Computed values

- GeSiO4 (P-4m2), 5 GPa: DFT (PBEsol) (remark: doubtful) mean Ge-site bond distance (CN = 4) 1.758 angstrom
- Ge3Si5 (Cm): DFT (PBEsol) mean Ge-site bond distance (CN = 4) 2.408 angstrom